ordered In0.25Al0.75P (P-43m, #215), Cu atom occupying an Al lattice site, an ordered alloy
functional: r²SCAN
remark: this charge state isn't settled
distance from the Cu atom to its nearest neighbour, P (charge +1): 2.30 Å
displacement of the Cu atom from the lattice site (charge +1): 0.05 Å